DFT results

- gaseous NiCl2(OH2): ωB97M-V//PBE0-D3(BJ) open-shell broken-symmetry singlet energy relative to the triplet 59.7 kJ/mol
- gaseous CoI: ωB97M(2)//PBE0-D3(BJ) (remark: spin-orbit coupling is treated only roughly) open-shell broken-symmetry singlet energy relative to the triplet 69.9 kJ/mol